First-principles data

[r2SCAN] tetragonal Pd3Pt4In (I4/mmm, tetragonal): mean Bader basin volume (Pd) = 14.4 Å³, mean Bader basin volume (Pt) = 17.1 Å³, mean Bader basin volume (In) = 13.0 Å³
[r2SCAN] tetragonal Y2O2Te (I4/mmm, tetragonal): mean Bader basin volume (Y) = 13.9 Å³, mean Bader basin volume (O) = 13.3 Å³, mean Bader basin volume (Te) = 41.5 Å³
[r2SCAN+U+rVV10] rhombohedral CrCl3·6H2O (R-3c, rhombohedral): mean Bader basin volume (Cr) = 7.6 Å³, mean Bader basin volume (O) = 17.0 Å³, mean Bader basin volume (H) = 1.8 Å³, mean Bader basin volume (Cl) = 34.5 Å³
[r2SCAN+rVV10] Ba2ScSnTe5 (Cmc21): mean Bader basin volume (Ba) = 28.5 Å³, mean Bader basin volume (Sc) = 12.7 Å³, mean Bader basin volume (Sn) = 27.1 Å³, mean Bader basin volume (Te) = 44.1 Å³